Calculated properties

Compound	Space group	Case	Method	Remark	Result	expt.
orthorhombic ordered Zr₀.₅Hf₀.₅Si	Pmn2₁	-	r2SCAN	-	mass density 7.835 g cm⁻³; mean nearest-neighbour distance 2.588 Å; unit-cell parameter a 3.782 Å; unit-cell edge length b 6.934 Å; c 5.268 Å; average distance d_avg from Hf to the 7 nearest atoms 2.756 Å	-
O1-lithium titanium disulfide	-	-	r2SCAN	-	mass density 3.111 g cm⁻³; mean nearest-neighbour distance 2.493 Å; unit-cell parameter a 3.441 Å; c 6.192 Å; average distance d_avg from Li to the 6 nearest atoms 2.572 Å	a = 3.455, c = 6.195 Å
trigonal VMoSe₂Te₂	P3m1	-	r2SCAN+rVV10	-	mass density 6.689 g cm⁻³; mean nearest-neighbour distance 2.601 Å; unit-cell parameter a 3.456 Å; c 26.89 Å; average distance d_avg from V to the 6 nearest atoms 2.563 Å	-
CuAgAlFeS4	I-4	1 + 1 superlattice	PBEsol	not the ground state	mass density 4.170 g cm⁻³; mean nearest-neighbour distance 2.283 Å; unit-cell parameter a 5.342 Å; c 10.68 Å; average distance d_avg from Cu to the 4 nearest atoms 2.277 Å; average distance d_avg from Ag to the 4 nearest atoms 2.465 Å	-
rhombohedral ordered Mg₀.₅Cd₀.₅Sc₂O	R3̄m	1 + 1 superlattice	r2SCAN	-	mass density 4.277 g cm⁻³; mean nearest-neighbour distance 2.451 Å; unit-cell parameter a 3.233 Å; c 44.87 Å; average distance d_avg from Mg to the 12 nearest atoms 3.216 Å; average distance d_avg from Cd to the 12 nearest atoms 3.158 Å	-
HfVSe2S2	P3m1	4 + 4 superlattice	rVV10	-	mass density 5.720 g cm⁻³; mean nearest-neighbour distance 2.554 Å; unit-cell parameter a 3.576 Å; c 23.67 Å; average distance d_avg from Se to the 3 nearest atoms 2.609 Å; average distance d_avg from S to the 3 nearest atoms 2.501 Å	-
Co2V2Se3S3	P-1	2 + 2 superlattice	r2SCAN	-	mass density 5.590 g cm⁻³; mean nearest-neighbour distance 2.287 Å; unit-cell parameter a 6.125 Å; unit-cell edge length b 6.734 Å; c 8.277 Å; average distance d_avg from S to the 3 nearest atoms 2.279 Å	-
monoclinic Rh₂BiSbS₂	P2₁	2 + 2 superlattice	HSE06	-	mass density 8.883 g cm⁻³; mean nearest-neighbour distance 2.467 Å; unit-cell parameter a 6.077 Å; unit-cell edge length b 6.076 Å; c 6.082 Å; angle between the a and c axes of the conventional cell 90.70 °	-